{"compound": "the gas-phase protolysis ZrH3Cl + H2 → ZrH4 + HCl", "method": "collision-limit rate theory on PBE0-D3(BJ)//ωB97X-D3(BJ)", "remark": "the same calculation in ωB97M-V missed its lab check on rates; no saddle was found, and the real rate may be far lower", "upper limit to log₁₀ k at 100 °C (high-pressure limit, k in cm³ molecule⁻¹ s⁻¹)": -38.5, "upper limit to log₁₀ k at 200 °C (high-pressure limit, k in cm³ molecule⁻¹ s⁻¹)": -32.2, "upper limit to log₁₀ k at 300 °C (high-pressure limit, k in cm³ molecule⁻¹ s⁻¹)": -28.1, "upper limit to log₁₀ k at 400 °C (high-pressure limit, k in cm³ molecule⁻¹ s⁻¹)": -25.3}
{"compound": "vapor-phase ligand metathesis of TaH2Cl3 with AlH3 giving TaH3Cl2 and AlH2Cl", "method": "collision-limit rate theory on PW6B95-D3(BJ)//ωB97X-D3(BJ)", "remark": "not checked against measurements; no saddle was found, and the real rate may be far lower; the pair may be trapped as a complex", "upper limit to log₁₀ k at 100 °C (high-pressure limit, k in cm³ molecule⁻¹ s⁻¹)": -9.4, "upper limit to log₁₀ k at 200 °C (high-pressure limit, k in cm³ molecule⁻¹ s⁻¹)": -9.3, "upper limit to log₁₀ k at 300 °C (high-pressure limit, k in cm³ molecule⁻¹ s⁻¹)": -9.3, "upper limit to log₁₀ k at 400 °C (high-pressure limit, k in cm³ molecule⁻¹ s⁻¹)": -9.3}
{"compound": "the gas-phase protolysis Cu(hfac)(cod) + CH3OH → Cu(CH3O)(cod) + Hhfac", "system": "Hhfac: hexafluoroacetylacetone (enol), cod: 1,5-cyclooctadiene, hfac: hexafluoroacetylacetonate", "method": "collision-limit rate theory on PBE0-D3(BJ)//ωB97X-D3(BJ)", "remark": "the same calculation in ωB97M-V missed its lab check on rates; no saddle was found, and the real rate may be far lower", "upper limit to log₁₀ k at 100 °C (high-pressure limit, k in cm³ molecule⁻¹ s⁻¹)": -28.3, "upper limit to log₁₀ k at 200 °C (high-pressure limit, k in cm³ molecule⁻¹ s⁻¹)": -23.9, "upper limit to log₁₀ k at 300 °C (high-pressure limit, k in cm³ molecule⁻¹ s⁻¹)": -21.1, "upper limit to log₁₀ k at 400 °C (high-pressure limit, k in cm³ molecule⁻¹ s⁻¹)": -19.1}
{"compound": "protolytic elimination of HF from In(CH3O)F2 + CH3OH to form In(CH3O)2F in the gas phase", "method": "collision-limit rate theory on r²SCAN-D4//ωB97X-D3(BJ)", "remark": "the same calculation in ωB97M-V missed its lab check on rates; no saddle was found, and the real rate may be far lower", "upper limit to log₁₀ k at 100 °C (high-pressure limit, k in cm³ molecule⁻¹ s⁻¹)": -14.5, "upper limit to log₁₀ k at 200 °C (high-pressure limit, k in cm³ molecule⁻¹ s⁻¹)": -13.7, "upper limit to log₁₀ k at 300 °C (high-pressure limit, k in cm³ molecule⁻¹ s⁻¹)": -13.2, "upper limit to log₁₀ k at 400 °C (high-pressure limit, k in cm³ molecule⁻¹ s⁻¹)": -12.8}
{"compound": "protolytic elimination of HCl from RhCl3 + CH3CH2OH to form Rh(CH3CH2O)Cl2 in the gas phase", "method": "collision-limit rate theory on r²SCAN-D4//ωB97X-D3(BJ)", "remark": "the same calculation in ωB97M-V missed its lab check on rates; no saddle was found, and the real rate may be far lower; a ground state's spin is unsure", "upper limit to log₁₀ k at 100 °C (high-pressure limit, k in cm³ molecule⁻¹ s⁻¹)": -9.8, "upper limit to log₁₀ k at 200 °C (high-pressure limit, k in cm³ molecule⁻¹ s⁻¹)": -9.9, "upper limit to log₁₀ k at 300 °C (high-pressure limit, k in cm³ molecule⁻¹ s⁻¹)": -10.0, "upper limit to log₁₀ k at 400 °C (high-pressure limit, k in cm³ molecule⁻¹ s⁻¹)": -10.0}
{"compound": "the gas-phase protolysis MoOCl3 + H2O2 → MoO(OOH)Cl2 + HCl", "method": "collision-limit rate theory on r²SCAN-D4//ωB97X-D3(BJ)", "remark": "the same calculation in ωB97M-V missed its lab check on rates; no saddle was found, and the real rate may be far lower; a second search found a slower path, over a saddle", "upper limit to log₁₀ k at 100 °C (high-pressure limit, k in cm³ molecule⁻¹ s⁻¹)": -9.4, "upper limit to log₁₀ k at 200 °C (high-pressure limit, k in cm³ molecule⁻¹ s⁻¹)": -9.4, "upper limit to log₁₀ k at 300 °C (high-pressure limit, k in cm³ molecule⁻¹ s⁻¹)": -9.5, "upper limit to log₁₀ k at 400 °C (high-pressure limit, k in cm³ molecule⁻¹ s⁻¹)": -9.5}
{"compound": "the gas-phase ligand exchange AlH(CH3)Cl + BH3 → AlH2Cl + BH2CH3", "method": "collision-limit rate theory on PW6B95-D3(BJ)//ωB97X-D3(BJ)", "remark": "not checked against measurements; no saddle was found, and the real rate may be far lower; the pair may be trapped as a complex", "upper limit to log₁₀ k at 100 °C (high-pressure limit, k in cm³ molecule⁻¹ s⁻¹)": -9.2, "upper limit to log₁₀ k at 200 °C (high-pressure limit, k in cm³ molecule⁻¹ s⁻¹)": -9.2, "upper limit to log₁₀ k at 300 °C (high-pressure limit, k in cm³ molecule⁻¹ s⁻¹)": -9.1, "upper limit to log₁₀ k at 400 °C (high-pressure limit, k in cm³ molecule⁻¹ s⁻¹)": -9.1}
{"compound": "protolytic elimination of HCl from Sn(NH2)Cl + NH3 to form Sn(NH2)2 in the gas phase", "method": "collision-limit rate theory on CCSD(T)//ωB97X-D3(BJ)", "remark": "the same calculation in ωB97M-V missed its lab check on rates; no saddle was found, and the real rate may be far lower", "upper limit to log₁₀ k at 100 °C (high-pressure limit, k in cm³ molecule⁻¹ s⁻¹)": -23.3, "upper limit to log₁₀ k at 200 °C (high-pressure limit, k in cm³ molecule⁻¹ s⁻¹)": -20.4, "upper limit to log₁₀ k at 300 °C (high-pressure limit, k in cm³ molecule⁻¹ s⁻¹)": -18.4, "upper limit to log₁₀ k at 400 °C (high-pressure limit, k in cm³ molecule⁻¹ s⁻¹)": -17.0}
{"compound": "vapor-phase ligand metathesis of Hf(CH3O)4 with GeH4 giving HfH(CH3O)3 and GeH3OCH3", "method": "collision-limit rate theory on PW6B95-D3(BJ)//ωB97X-D3(BJ)", "remark": "not checked against measurements; no saddle was found, and the real rate may be far lower", "upper limit to log₁₀ k at 100 °C (high-pressure limit, k in cm³ molecule⁻¹ s⁻¹)": -27.8, "upper limit to log₁₀ k at 200 °C (high-pressure limit, k in cm³ molecule⁻¹ s⁻¹)": -23.3, "upper limit to log₁₀ k at 300 °C (high-pressure limit, k in cm³ molecule⁻¹ s⁻¹)": -20.4, "upper limit to log₁₀ k at 400 °C (high-pressure limit, k in cm³ molecule⁻¹ s⁻¹)": -18.4}
{"compound": "gas-phase ligand exchange Hf(N(CH3)2)3Cp + Zn(C2H5)2 → Hf(N(CH3)2)2(C2H5)Cp + Zn(N(CH3)2)(C2H5)", "method": "collision-limit rate theory on PBE0-D3(BJ)//ωB97X-D3(BJ)", "remark": "not checked against measurements; no saddle was found, and the real rate may be far lower; one step's saddle wasn't found in DFT", "upper limit to log₁₀ k at 100 °C (high-pressure limit, k in cm³ molecule⁻¹ s⁻¹)": -18.4, "upper limit to log₁₀ k at 200 °C (high-pressure limit, k in cm³ molecule⁻¹ s⁻¹)": -16.4, "upper limit to log₁₀ k at 300 °C (high-pressure limit, k in cm³ molecule⁻¹ s⁻¹)": -15.1, "upper limit to log₁₀ k at 400 °C (high-pressure limit, k in cm³ molecule⁻¹ s⁻¹)": -14.2}
{"compound": "the gas-phase ligand exchange ScHBr2 + SiH4 → ScH2Br + SiH3Br", "method": "collision-limit rate theory on PBE0-D3(BJ)//ωB97X-D3(BJ)", "remark": "not checked against measurements; no saddle was found, and the real rate may be far lower", "upper limit to log₁₀ k at 100 °C (high-pressure limit, k in cm³ molecule⁻¹ s⁻¹)": -29.1, "upper limit to log₁₀ k at 200 °C (high-pressure limit, k in cm³ molecule⁻¹ s⁻¹)": -24.7, "upper limit to log₁₀ k at 300 °C (high-pressure limit, k in cm³ molecule⁻¹ s⁻¹)": -21.8, "upper limit to log₁₀ k at 400 °C (high-pressure limit, k in cm³ molecule⁻¹ s⁻¹)": -19.8}
{"compound": "vapor-phase ligand metathesis of TiH2F2 with AlH3 giving TiH3F and AlH2F", "method": "collision-limit rate theory on CCSD(T)//ωB97X-D3(BJ)", "remark": "not checked against measurements; no saddle was found, and the real rate may be far lower; the pair may be trapped as a complex", "upper limit to log₁₀ k at 100 °C (high-pressure limit, k in cm³ molecule⁻¹ s⁻¹)": -15.1, "upper limit to log₁₀ k at 200 °C (high-pressure limit, k in cm³ molecule⁻¹ s⁻¹)": -13.7, "upper limit to log₁₀ k at 300 °C (high-pressure limit, k in cm³ molecule⁻¹ s⁻¹)": -12.8, "upper limit to log₁₀ k at 400 °C (high-pressure limit, k in cm³ molecule⁻¹ s⁻¹)": -12.2}